{"formula": "PtNi3Si5", "sg": "P3m1", "case": "Co substituting for Ni (next to 1 Pt and 7 Si), 1 in 12", "xc": "DFT-HSE06", "DOS near E_F (about ±0.4 eV) [states/eV per atom]": 0.229}
{"formula": "tetragonal Ta3Sn", "sg": "#123", "case": "neutral tin-on-tantalum antisite (site 1 of 2), simulation box of 32 atoms", "xc": "mBEEF", "DOS near E_F (about ±0.4 eV) [states/eV per atom]": 0.662}
{"formula": "tetragonal HfNi2Si2", "sg": "#129", "case": "neutral hafnium monovacancy, simulation box of 40 atoms", "xc": "HISS", "DOS near E_F (about ±0.4 eV) [states/eV per atom]": 0.352}
{"formula": "tetragonal Ca2Rh3NiGa4", "sg": "#115", "case": "neutral rhodium-on-gallium antisite (site 3 of 3), simulation box of 30 atoms", "xc": "DFT-r2SCAN", "DOS near E_F (about ±0.4 eV) [states/eV per atom]": 0.468}
{"formula": "Pt3Au", "sg": "Pmmm", "xc": "DFT-PBEsol", "DOS near E_F (about ±0.4 eV) [states/eV per atom]": 1.237}
{"formula": "rhombohedral Ti7TaC4", "sg": "#160", "case": "neutral titanium monovacancy (site 3 of 3), simulation box of 24 atoms", "xc": "DFT-r2SCAN", "DOS near E_F (about ±0.4 eV) [states/eV per atom]": 0.555}
{"formula": "orthorhombic NbPtSi", "sg": "#62", "case": "tantalum at the niobium position, 1 of 8 replaced", "xc": "vdW-DF2", "DOS near E_F (about ±0.4 eV) [states/eV per atom]": 0.609}
{"formula": "triclinic Y3Au7Ga4", "sg": "#2", "case": "neutral yttrium monovacancy (site 2 of 2), simulation box of 28 atoms", "xc": "DFT-HSE06", "DOS near E_F (about ±0.4 eV) [states/eV per atom]": 0.378}
{"formula": "rhombohedral Zr2Ti2VC5", "sg": "#166", "xc": "DFT-r2SCAN", "DOS near E_F (about ±0.4 eV) [states/eV per atom]": 0.242}
{"formula": "orthorhombic PdPt2Ni5", "sg": "#65", "xc": "DFT-r2SCAN", "DOS near E_F (about ±0.4 eV) [states/eV per atom]": 1.137, "spin polarization ratio near the Fermi energy [%]": -68.12, "maximum site-projected spin moment [μ_B]": 0.890}
{"formula": "tetragonal BaPtN", "sg": "#131", "case": "neutral platinum monovacancy, simulation box of 24 atoms", "xc": "AM05", "DOS near E_F (about ±0.4 eV) [states/eV per atom]": 0.450}
{"formula": "HfNb2Mo", "sg": "F-43m", "case": "Zr substituting for Hf, 1 in 8", "xc": "DFT-r2SCAN", "DOS near E_F (about ±0.4 eV) [states/eV per atom]": 1.344}
{"formula": "tetragonal Sr2Pt4Ga3Sb", "sg": "#115", "case": "neutral antimony-on-gallium antisite (5-fold site), simulation box of 30 atoms", "xc": "DFT-PBEsol", "DOS near E_F (about ±0.4 eV) [states/eV per atom]": 0.430}
{"formula": "tetragonal Y2FeCo3Si4", "sg": "#115", "xc": "DFT (LDA)", "DOS near E_F (about ±0.4 eV) [states/eV per atom]": 0.622}
{"formula": "TaW2", "sg": "P21/m", "xc": "DFT-PBEsol", "DOS near E_F (about ±0.4 eV) [states/eV per atom]": 0.456, "G_H [GPa]": 131.9, "polycrystalline Young's modulus (Hill) [GPa]": 342.7, "ν_H": 0.299, "longitudinal sound velocity v_l (polycrystalline) [km s⁻¹]": 4.960, "transverse wave speed c_T in a polycrystalline solid [km s⁻¹]": 2.655}
{"formula": "NaCl-type indium monophosphide", "xc": "TPSS", "DOS near E_F (about ±0.4 eV) [states/eV per atom]": 0.446}
{"formula": "monoclinic Ni2TeSe3", "sg": "#12", "xc": "DFT (LDA)", "DOS near E_F (about ±0.4 eV) [states/eV per atom]": 0.520}
{"formula": "tetragonal Sr2Rh3PdGe4", "sg": "#115", "case": "neutral germanium interstitial, simulation box of 30 atoms", "xc": "DFT-r2SCAN", "DOS near E_F (about ±0.4 eV) [states/eV per atom]": 0.492}
{"formula": "hexagonal ZrO", "sg": "P-62m", "xc": "DFT-r2SCAN", "remark": "doubtful: the average over energy may be far from the value at the Fermi level itself, and can even change the other way", "DOS near E_F (about ±0.4 eV) [states/eV per atom]": 0.051}
{"formula": "Rh4InSn6", "sg": "I-42m", "xc": "DFT-r2SCAN", "DOS near E_F (about ±0.4 eV) [states/eV per atom]": 0.355}
{"formula": "monoclinic La6SbBi5", "sg": "#12", "xc": "SG4", "DOS near E_F (about ±0.4 eV) [states/eV per atom]": 0.219}
{"formula": "Zr2PS2", "sg": "R-3m", "case": "Cl substituting for S, 1 in 14", "xc": "rev-vdW-DF2", "DOS near E_F (about ±0.4 eV) [states/eV per atom]": 0.341}
{"formula": "monoclinic Sc3Hf2N4", "sg": "#12", "case": "fluorine at the nitrogen position (next to 3 Hf and 3 Sc), 1 of 12 replaced", "xc": "r2SCAN+rVV10+SOC", "DOS near E_F (about ±0.4 eV) [states/eV per atom]": 0.323}
{"formula": "monoclinic TaNb3As2P2", "sg": "#5", "xc": "SCAN", "DOS near E_F (about ±0.4 eV) [states/eV per atom]": 0.224}
{"formula": "cubic Zr3TiO", "sg": "#221", "case": "neutral oxygen monovacancy, simulation box of 35 atoms", "xc": "HSEsol", "DOS near E_F (about ±0.4 eV) [states/eV per atom]": 0.688}
{"formula": "tetragonal Mn8Si", "sg": "#139", "xc": "r2SCAN+rVV10", "DOS near E_F (about ±0.4 eV) [states/eV per atom]": 1.127}
{"formula": "cubic CoMgIn3", "sg": "#221", "xc": "rVV10", "DOS near E_F (about ±0.4 eV) [states/eV per atom]": 0.521, "G_H [GPa]": 15.04, "polycrystalline Young's modulus (Hill) [GPa]": 40.81, "C11 [GPa]": 116.0, "C12 [GPa]": 13.01, "C44 [GPa]": 4.35}
{"formula": "trigonal In3Ga3N4As2", "sg": "#156", "xc": "DFT-r2SCAN", "DOS near E_F (about ±0.4 eV) [states/eV per atom]": 0.120}
{"formula": "monoclinic Li2Ta3N5", "sg": "#12", "xc": "r2SCAN+D3(BJ)", "DOS near E_F (about ±0.4 eV) [states/eV per atom]": 0.164}
{"formula": "tetragonal Nb14ZnSn", "sg": "#123", "xc": "DFT-r2SCAN", "DOS near E_F (about ±0.4 eV) [states/eV per atom]": 1.012}
{"formula": "orthorhombic TaNiP", "sg": "#62", "case": "neutral tantalum monovacancy, simulation box of 24 atoms", "xc": "DFT-PBEsol", "DOS near E_F (about ±0.4 eV) [states/eV per atom]": 0.487}
{"formula": "trigonal Sr6PtNi", "sg": "#163", "case": "palladium at the platinum position, 1 of 4 replaced", "xc": "DFT-PBEsol", "DOS near E_F (about ±0.4 eV) [states/eV per atom]": 0.644}